Simulation summary

revTPSS predicts that Bi$_{2}$SbTe$_{3}$ in No. 156 (remark: doubtful: it includes the strain energy of another functional's geometry) has a formation energy of -0.15 eV per atom.
rev-vdW-DF2 gives MoSnS$_{4}$ in No. 164 a formation energy of -0.54 eV per atom.
PBE+D3(BJ) predicts that TiPtS$_{2}$Se$_{2}$ in No. 164 has a formation energy of -0.79 eV per atom.
PBE+D3(BJ) predicts that TaSn$_{2}$Se$_{6}$ in No. 164 has a formation energy of -0.46 eV per atom.
AM05 gives wurtzite zinc telluride (started as wurtzite) a formation energy of -0.28 eV per atom. Experiment gives ZnTe (F-43m) a formation enthalpy of -30 kcal/mol (298 K).
SevenNet-l3i5 (machine-learned potential) gives ordered Mg$_{0.125}$Zn$_{0.875}$Se in No. 6 a formation energy of -0.77 eV per atom.
revPBE predicts that ordered Mg$_{0.5}$Zn$_{0.5}$S$_{0.5}$Se$_{0.5}$ in No. 160 has a formation energy of -0.82 eV per atom.
r2SCAN predicts that 6H-CdI2 in P-3m1 (remark: doubtful: it includes the strain energy of another functional's geometry) has a formation energy of -0.87 eV per atom. As measured, CdI2 (phase not stated) has a formation enthalpy of -203 kJ/mol, or -0.701 eV/atom (298 K).